Ag3 Al8 Cu1 [C222], +0.8% biaxial strain in the (001) plane by EAM (force field) => volume 17.9 Å³ per atom
C7 Mo6 W1 [Cm], -2% biaxial strain in the (100) plane by PBE => volume 10.1 Å³ per atom
Co6 Ge6 Hf1 [P6/mmm] by PBEsol => volume 12.7 Å³ per atom
Nb2CN [P4/nmm], +3% uniaxial strain along [001] by PBE => volume 11.3 Å³ per atom